{"formula": "tetragonal Li₂CN₂(101) on a rhombohedral GeTe(112̄0) substrate", "xc": "r2SCAN+rVV10", "interfacial work of separation [J/m2]": 0.279, "closest atomic contact across the interface [Å]": 2.15, "interface dipole [eV]": -0.993}
{"formula": "YScO₃/KTaO₃ interface, strained to KNbO₃ (001)", "xc": "a dielectric-dependent hybrid + spin-orbit coupling", "VBO (YScO₃ relative to KTaO₃) [eV]": 0.0258, "calculated Eg(YScO₃) [eV]": 6.51, "calculated Eg(KTaO₃) [eV]": 3.76}
{"formula": "tetragonal Sr₄As₂O(001) on top of X₁-La₂SiO₅(101̄)", "xc": "r2SCAN+rVV10 with HSE06 band edges", "VBO (Sr₄As₂O relative to La₂SiO₅) [eV]": 2.98, "CBO (Sr₄As₂O relative to La₂SiO₅) [eV]": -1.51}
{"formula": "interface between Ni₃Si and a-HfO₂", "xc": "DFT (r2SCAN)", "remark": "a learned potential made the glass; this method failed a lab check: effective work function on HfO₂", "effective gate work function φm,eff [eV]": 4.19}
{"formula": "orthorhombic Na₂PtO₂(001) on top of orthorhombic CaCl₂(110)", "xc": "r2SCAN+rVV10 with HSE06 band edges", "VBO (Na₂PtO₂ relative to CaCl₂) [eV]": 3.08, "CBO (Na₂PtO₂ relative to CaCl₂) [eV]": -0.779}
{"formula": "Ge(111) contacted by Re", "xc": "r2SCAN with HSE06 band edges", "ΦBn [eV]": 0.606, "ΦBp [eV]": 0.0462}
{"formula": "rhombohedral NaTmS₂(0001) on a fluorite CaF₂(111) substrate", "xc": "r2SCAN+rVV10", "interfacial work of separation [J/m2]": 0.460, "closest atomic contact across the interface [Å]": 2.38, "interface dipole [eV]": -0.980}
{"formula": "cubic ThN(100) on a cubic ZnSe(100) substrate", "xc": "r2SCAN+rVV10", "remark": "this method failed a lab check: work of separation", "interfacial work of separation [J/m2]": 1.47}
{"formula": "SiGe(001) contacted by CaGe", "xc": "DFT (r2SCAN)", "areal energy density of the interface [J/m2]": 0.654}
{"formula": "fcc Cu(100)/orthorhombic Ca₂Ge(001) contact", "xc": "r2SCAN+rVV10 with HSE06 band edges", "remark": "this method failed a lab check: a barrier's change between two metals on one substrate", "ΦBn [eV]": 0.508, "ΦBp [eV]": 0.187}
{"formula": "AlFe₃Mn₄", "sg": "Immm", "xc": "DFT (r2SCAN)", "K0 [GPa]": 112}
{"formula": "AlIn₂N₃", "sg": "Cmc2₁", "xc": "DFT (r2SCAN)", "ΔEf [eV atom⁻¹]": -0.60}
{"formula": "tetragonal Nd₂O₂Te(103) on top of tetragonal CdZnTe₂(100) [zincblende (110)], fit 2", "xc": "r2SCAN+rVV10 with HSE06 band edges", "remark": "4f levels left out", "VBO (Nd₂O₂Te relative to CdZnTe₂) [eV]": -0.0821, "CBO (Nd₂O₂Te relative to CdZnTe₂) [eV]": 0.561}
{"formula": "InGaAs₂(001) contacted by Ni₂Si", "xc": "DFT (r2SCAN)", "areal energy density of the interface [J/m2]": 1.45}
{"formula": "tetragonal Ca₄As₂O(001) on a tetragonal SnO₂(100) substrate", "xc": "r2SCAN+rVV10", "interfacial work of separation [J/m2]": 0.984, "closest atomic contact across the interface [Å]": 2.27, "interface dipole [eV]": -1.94}
{"formula": "CoLuC₂", "sg": "Amm2", "xc": "r2SCAN+rVV10", "ΔEf [eV atom⁻¹]": -0.40}
{"formula": "MgSnP2", "sg": "I-42d", "xc": "HSE06 with spin-orbit coupling where it matters, at 300 K", "conduction-band DOS effective mass from HSE06 [m₀]": 0.17}
{"formula": "P63/mmc Co(0001) on Pnma ScAlO3(110), fit 2", "xc": "r2SCAN+rVV10", "remark": "this method failed a lab check: work of separation", "interfacial work of separation [J/m2]": 1.30}
{"formula": "β-YSF(101̄0) on top of cubic BaSnO₃(100)", "xc": "r2SCAN+rVV10 with HSE06 band edges", "VBO (YSF relative to BaSnO₃) [eV]": -0.159, "CBO (YSF relative to BaSnO₃) [eV]": 0.790}
{"formula": "cubic FeNi₃(110)/monoclinic HfO₂(101̄) contact", "xc": "r2SCAN+rVV10 with HSE06 band edges", "remark": "this method failed a lab check: a barrier's change between two metals on one substrate", "ΦBn [eV]": 2.23, "ΦBp [eV]": 3.44}
{"formula": "Al₀.₄₃₇₅Ga₀.₅₆₂₅As₀.₃₁₂₅P₀.₆₈₇₅/AlAsP (68.75% P) interface, strained to AlAs₀.₃₁₂₅P₀.₆₈₇₅ (001)", "xc": "HSE06 + spin-orbit coupling", "CBO (AlAs₀.₃₁₂₅P₀.₆₈₇₅ relative to Al₀.₄₃₇₅Ga₀.₅₆₂₅As₀.₃₁₂₅P₀.₆₈₇₅) [eV]": -0.299, "VBO (Al₀.₄₃₇₅Ga₀.₅₆₂₅As₀.₃₁₂₅P₀.₆₈₇₅ relative to AlAs₀.₃₁₂₅P₀.₆₈₇₅) [eV]": 0.331, "calculated Eg(Al₀.₄₃₇₅Ga₀.₅₆₂₅As₀.₃₁₂₅P₀.₆₈₇₅) [eV]": 2.06, "calculated Eg(AlAs₀.₃₁₂₅P₀.₆₈₇₅) [eV]": 2.09}
{"formula": "ordered Ga₀.₈Al₀.₂As", "sg": "R3m", "lab value": "Ga0.8Al0.2As (alloy, F-43m): band gap = 1.76 eV (film, low temperature, -400 mV bias, photocurrent onset)", "xc": "hybrid DFT (HSE06)", "calculated bandgap energy [eV]": 1.59}
{"formula": "orthorhombic Ag₂BaSnSe₄(001) on top of cubic Rb₂PbCl₆(100)", "xc": "r2SCAN+rVV10 with HSE06 band edges", "VBO (Ag₂BaSnSe₄ relative to Rb₂PbCl₆) [eV]": 1.90, "CBO (Ag₂BaSnSe₄ relative to Rb₂PbCl₆) [eV]": 0.494}
{"formula": "2D heterostructure AlOCl/GaSe", "xc": "r2SCAN+rVV10 with HSE06 band edges", "remark": "this method failed a lab check: barrier for holes", "VBO (GaSe relative to AlOCl) [eV]": 2.58}